DFT results

compound; symmetry; functional; result
RaN2; C2/c; DFT (r2SCAN); "u_rms(Ra) along a at 298 K 0.095 Å; Ra rms displacement from equilibrium along b, ⟨u_b²⟩^(1/2), at 298 K 0.093 Å; Ra c-axis RMS displacement at 298 K 0.105 Å; u_rms(N) along a at 298 K 0.109 Å; N rms displacement from equilibrium along b, ⟨u_b²⟩^(1/2), at 298 K 0.106 Å; N c-axis RMS displacement at 298 K 0.117 Å"
Ca2MnAs2; #36; DFT (r2SCAN); "u_rms(Ca) along a at 298 K 0.099 Å; Ca rms displacement from equilibrium along b, ⟨u_b²⟩^(1/2), at 298 K 0.108 Å; Ca c-axis RMS displacement at 298 K 0.111 Å; u_rms(Mn) along a at 298 K 0.090 Å; Mn rms displacement from equilibrium along b, ⟨u_b²⟩^(1/2), at 298 K 0.099 Å; Mn c-axis RMS displacement at 298 K 0.104 Å"
CdIn4I6; #128; r2SCAN+rVV10; "Cd c-axis RMS displacement at 298 K 0.136 Å; u_rms,⊥c(Cd, 298 K) 0.171 Å; In c-axis RMS displacement at 298 K 0.238 Å; u_rms,⊥c(In, 298 K) 0.215 Å; I c-axis RMS displacement at 298 K 0.147 Å; u_rms,⊥c(I, 298 K) 0.147 Å"
Fr2SrV4O12; #123; r2SCAN+U; "O c-axis RMS displacement at 298 K 0.143 Å; u_rms,⊥c(O, 298 K) 0.135 Å"
YAlTeO6; #163; DFT (r2SCAN); "Y c-axis RMS displacement at 298 K 0.059 Å; u_rms,⊥c(Y, 298 K) 0.071 Å; Al c-axis RMS displacement at 298 K 0.072 Å; u_rms,⊥c(Al, 298 K) 0.059 Å; Te c-axis RMS displacement at 298 K 0.058 Å; u_rms,⊥c(Te, 298 K) 0.050 Å"
Yb2O2S; P-3m1; DFT (r2SCAN); "Yb c-axis RMS displacement at 298 K 0.068 Å; u_rms,⊥c(Yb, 298 K) 0.063 Å; O c-axis RMS displacement at 298 K 0.074 Å; u_rms,⊥c(O, 298 K) 0.074 Å; S c-axis RMS displacement at 298 K 0.071 Å; u_rms,⊥c(S, 298 K) 0.075 Å"
Al4VO7; #63; r2SCAN+U; "u_rms(O) along a at 298 K 0.082 Å; O rms displacement from equilibrium along b, ⟨u_b²⟩^(1/2), at 298 K 0.087 Å; O c-axis RMS displacement at 298 K 0.078 Å"
RbCrUO6(OH)·H2O; #14; DFT (r2SCAN); "u_rms(H) along a at 298 K 0.228 Å; H rms displacement from equilibrium along b, ⟨u_b²⟩^(1/2), at 298 K 0.191 Å; H c-axis RMS displacement at 298 K 0.232 Å"